First-principles data

Formula  System  Theory  Remark  ECN of Ti  Maximum titanium offset with respect to its site in the ideal structure [Å]  Mean Zr–X distance (X = bonded atom) [Å]  Shortest Zr bond length [Å]  ECN of Zr  Maximum zirconium offset with respect to its site in the ideal structure [Å]
Sr4Ti3O10 in the Ruddlesden-Popper structure with 2 substitutional Zr on the Ti sublattice per 2-formula-unit cell  most stable of the configurations tested, unstressed P21/c structure  r2SCAN+rVV10  not checked against measurements; the Ruddlesden-Popper cell can't hold tilts that may lower it  5.9  0.14  2.068  2.050  6  0.00